Calculated properties

- tetragonal TiTaNb2N4 (P4mm), (110) facet, 6.5 Å thick: DFT-r2SCAN DOS within ~0.2 eV of EF 0.345 states/eV per atom